Calculated properties

Crystal & Space group & Method & Volume [Å^3/atom] \\
\hline
Sc$_5$Se$_4$S & R$\bar{3}$m, rhombohedral & r2SCAN & 19.8 \\
SrSnO$_2$ & Pmmn, orthorhombic & HSE06+D3 & 19.9 \\
NaSr$_2$Ta$_3$O$_9$ & P$\bar{3}$m1, trigonal & r2SCAN & 12.8 \\
Y18Cu6ZrSi5S42 & R3 & r2SCANh & 20.3 \\